We ran DFT-r2SCAN on Ag7Au2Al2 [C2/m] and found that its worst-axis ρ_0λ is 17.1 ×10⁻¹⁶ Ω m².

We ran r2SCAN shifted to the HSE06 gap on LiCsCl2F8 [C2/m] and found that its threshold energy for direct absorption of 1 per micrometer is 5.35 eV, its calculated onset–gap separation (E_onset − E_gap) is 0.11 eV, its threshold energy for direct absorption of 10 per micrometer is 6.08 eV, its α at 589 nm (direct transitions only) is 0.00 per μm and its limiting efficiency of a 0.5-micrometre-thick solar cell based on the direct absorption spectrum is 0.0 %.